DFT results

baddeleyite (ZrO2), defect pair of F at an interstitial site and N replacing O (F(i)–N(O)), charge -1, spin 1/2, on the O site with 3 Zr at a mean 2.09 Å, about C1 symmetry, nucleus: Zr with 6 O at 2.08 to 2.32 Å, 1 N at 2.12 Å and 1 F at 2.28 Å, 2.12 Å from the atom with the most spin / r2SCAN on HSE06 geometries (remark: this charge is never the stable one; the isotropic part is numerically unsure by about 3 MHz; the isotropic part lacks core polarization; in a test radical the isotropic part was over 25% off the all-electron value) / isotropic hyperfine parameter a for zirconium-91: -4.35 MHz
HfZrO4 in Pc, Al on Zr's site next to F on O's site, polar orthorhombic phase, Hf and Zr in alternate (001) planes, charge -1, spin 1/2, on the O site with 1 Hf and 2 Zr at a mean 2.11 Å, about C1 symmetry, nucleus: Zr with 7 O at 2.06 to 2.29 Å, 3.49 Å from the atom with the most spin / HSE06 (remark: hardly checked against measurements for such a metal; much of the isotropic part may be the PAW potential's error; the isotropic part is numerically unsure by about 3 MHz; the orbital term is left out, and may be large; the isotropic part lacks core polarization) / isotropic hyperfine parameter a for zirconium-91: 9.95 MHz